* CoSi4 (I4/mmm): r2SCAN mean energy for a set of vacant lattice sites 1.40 eV
* NiV (Pmm2): r2SCAN bulk modulus B 193 GPa
* ordered Cs₀.₅Na₀.₅Ta₁₃Bi₂ (P4mm): r2SCAN+rVV10 calculated band gap Eg 0.00 eV
* ZrP₂ (I4/mcm): r2SCAN magnetic moment 0.00 μB per atom